* Ba3MgO4 [#167]: PBEsol effective mass of electrons 0.49 m_e
* Sr4CaTe5 [I4/mmm]: HLE16 (remark: doubtful) effective mass of electrons 0.59 m_e